ScAgF4 (R-3m, No. 166) by GGA-PBE => mean electron effective mass 0.66 electron masses
ZrTi7N4 (Cm, No. 8), -2% biaxial strain in the (001) plane by PET-OMat-S (machine-learned potential) => energy relative to the unstrained cell 9.117 meV/atom, mean in-plane stress, positive in tension -6.550 GPa